Computed values

[HISS + one-dimensional multiphonon theory with HSE06 coupling] Si, Be_Si defect, overall spin moment 1 μB when the defect charge is -1, 0 μB when it is -2 (remark: from an extrapolated curve; other routes probably dominate; such values missed their lab check badly, and real capture can be far faster): direct non-radiative multiphonon capture cross-section for holes at room temperature, defect initially in charge state -2 = 2.3e-15 cm²
[HSE06 + one-dimensional multiphonon theory] monoclinic HfO2 (space group P21/c), interstitial F next to interstitial H, net spin 1 μB at charge -1 and 0 μB at charge -2, in a metastable form at charge -1 (remark: one charge is never the lowest (negative U); the pair isn't bound at some charges; depends on where the coupling is taken; such values missed their lab check badly, and real capture can be far faster): electron trapping cross-section at room temperature, direct multiphonon mechanism, trap charge -1 before capture = 1.1e-19 cm², electron trapping cross-section at 150 K, direct multiphonon mechanism, trap charge -1 before capture = 1.2e-20 cm², electron trapping cross-section at 450 K, direct multiphonon mechanism, trap charge -1 before capture = 3.2e-19 cm², direct multiphonon electron capture coefficient at room temperature for the defect in charge state -1 = 9.9e-13 cm³/s, Ea of the electron capture cross section around 300 K, defect initially in charge state -1 = 0.08 eV
[HSE06 + one-dimensional multiphonon theory] beta-Si3N4 (space group P63/m), interstitial Si, net spin 1 μB at charge +1 and 0 μB at charge 0 (remark: the spin is unsure; other routes probably dominate; depends on where the coupling is taken; such values missed their lab check badly, and real capture can be far faster): electron trapping cross-section at room temperature, direct multiphonon mechanism, trap charge +1 before capture = 3e-19 cm², electron trapping cross-section at 150 K, direct multiphonon mechanism, trap charge +1 before capture = 4.5e-19 cm², electron trapping cross-section at 450 K, direct multiphonon mechanism, trap charge +1 before capture = 3.3e-19 cm², direct multiphonon electron capture coefficient at room temperature for the defect in charge state +1 = 4.1e-12 cm³/s, Ea of the electron capture cross section around 300 K, defect initially in charge state +1 = -0.01 eV
[r²SCAN + one-dimensional multiphonon theory with HSE06 coupling] InGaZnO₄ (space group P2/m), (Zn_Ga–Vac_O) defect complex, ordered cation arrangement, O site bonded to 2 Ga and 2 Zn at 1.99 Å on average, net magnetization 1 μB (q = 0), 0 μB (q = -1) (remark: one charge is never the lowest (negative U); one charge would lose its carrier to a band; other routes probably dominate; such values missed their lab check badly, and real capture can be far faster): direct non-radiative multiphonon capture cross-section for holes at room temperature, defect initially in charge state -1 = 1.4e-18 cm²
[HISS + one-dimensional multiphonon theory with HSE06 coupling] GaN, Cr_Ga defect, overall spin moment 3 μB when the defect charge is 0, 4 μB when it is -1 (remark: such values missed their lab check badly, and real capture can be far faster): electron trapping cross-section at room temperature, direct multiphonon mechanism, trap charge 0 before capture = 3.8e-16 cm²
[DD-r²SCAN + one-dimensional multiphonon theory with HSE06 coupling] monoclinic Ga₂O₃, Nᵢ defect, spin-polarized, total moment 2 μB at charge state +1 and 1 μB at charge state 0, not the lowest-energy structure but a metastable one at charge state +1 (remark: the host also self-traps holes; such values missed their lab check badly, and real capture can be far faster): direct non-radiative multiphonon capture cross-section for holes at room temperature, defect initially in charge state 0 = 9e-20 cm²
[HISS + one-dimensional multiphonon theory with HSE06 coupling] zinc blende Si₀.₅Ge₀.₅, Hᵢ defect, ordered alloy, total magnetic moment 0 μB for q = +1 and 1 μB for q = 0, metastable configuration for q = 0 (remark: one charge is never the lowest (negative U); from an extrapolated curve; other routes probably dominate; such values missed their lab check badly, and real capture can be far faster): electron trapping cross-section at room temperature, direct multiphonon mechanism, trap charge +1 before capture = 1.9e-15 cm²
[HISS + one-dimensional multiphonon theory with HSE06 coupling] 4H-SiC, Moᵢ defect, overall spin moment 3 μB when the defect charge is +3, 2 μB when it is +2 (remark: the spin is unsure; the repulsion is overstated; such values missed their lab check badly, and real capture can be far faster): direct non-radiative multiphonon capture cross-section for holes at room temperature, defect initially in charge state +2 = 9.5e-21 cm²
[HISS + one-dimensional multiphonon theory with HSE06 coupling] α-quartz SiO2 (space group P3221), Br on O's site, net spin 0 μB at charge +1 and 1 μB at charge 0 (remark: one vibration describes it poorly; from an extrapolated curve; other routes probably dominate; near or past the s-wave limit, so it only shows fast capture; such values missed their lab check badly, and real capture can be far faster): electron trapping cross-section at room temperature, direct multiphonon mechanism, trap charge +1 before capture = 6.5e-16 cm²
[HISS + one-dimensional multiphonon theory with HSE06 coupling] monoclinic ZrO2 (space group P21/c), S on O's site, on the O site with 3 Zr neighbours at a mean 2.09 Å, net spin 0 μB at charge 0 and 1 μB at charge -1 (remark: from an extrapolated curve; near or past the s-wave limit, so it only shows fast capture; such values missed their lab check badly, and real capture can be far faster): electron trapping cross-section at room temperature, direct multiphonon mechanism, trap charge 0 before capture = 1.8e-14 cm²